α-cristobalite SiO2(101) slab bearing 4.9 single silanols (≡Si-OH) per square nanometer of surface, band of the O-H stretch of weakly hydrogen-bonded OH bonded to Si (the higher in wavenumber of 2 such; 3 modes per cell) at the reacting site before the step O-H* + SiMe3Cl → O-SiMe2Cl* + CH4, 1.6 nm² cell by rev-vdW-DF2 (remark: such values missed their lab check in r2SCAN+rVV10) => ω_harm (intensity-weighted mean) 3622 1/cm